Simulation summary

compound	system	functional	remark	result
hydroxylated (101) surface of α-cristobalite SiO2, 4.9 OH nm⁻², all single silanols	reaction O-H* + VOCl3 → O-VOCl2* + HCl (first ligand exchange), 1.63 nm² slab cell	rev-vdW-DF2//r2SCAN+rVV10	not checked against measurements	adsorption energy before reaction (negative if bound) -0.37 eV; reaction energy (from the separated reactants to the separated products) 0.01 eV; reaction energy (from the separated reactants to the separated products, at the best site found) -0.17 eV; reaction energy (from the separated reactants to the adsorbed products, before desorption) -0.42 eV; desorption energy of the gaseous product 0.43 eV
third transition state in the aqueous cleavage of the Si-Ge bond of Si(GeH3)2(OH)-GeH3 (a cluster model of SiGe) by water	3 further explicit waters, in pure water, associative path; at this point: Si-Ge breaks and H transfer	B3LYP-D4/C-PCM	-	Si-Ge distance (bond to the leaving group) 2.634 Å; magnitude of the imaginary frequency 310 cm-1
amorphous In-Ga-Zn oxide (In:Ga:Zn = 2:1:2)	O atom (neighbours Ga at 1.87 Å (which has 3 O), Zn at 2.01 Å (4 O), In at 2.22 Å (5 O), Ga at 2.23 Å (5 O); 2.87 Å from the defect) at an O vacancy (charge +1; the missing O was bonded to 2 Ga and 1 Zn; nearest metals Ga at 1.7 Å, Zn at 2.0 Å, Ga at 2.3 Å, Zn at 3.0 Å and In at 3.1 Å)	LAK on r2SCAN geometries	a learned potential made the glass; it may ionize in a larger cell; this form is never the stable one in HSE06	net s spin on the atom (in its PAW sphere) 0.008 electrons; net p spin on the atom (in its PAW sphere) 0.049 electrons
BH2F/Mo(321) adsorption system	-	optB88-vdW//rev-vdW-DF2	the same calculation in rev-vdW-DF2 missed its lab check on binding energies	harmonic free energy of adsorption at 10 Pa (200 °C) -0.68 eV; harmonic free energy of adsorption at 10 Pa (300 °C) -0.42 eV; harmonic free energy of adsorption at 10 Pa (400 °C) -0.18 eV